compound	symmetry	system	functional	volume per atom [A^3/atom]
CdAg2SiS2Se2	C2	+1.6% uniaxial deformation along [010]	r²SCAN	24
Ni2Fe	P2/m	-	MACE-MPA-0 (machine-learned potential)	11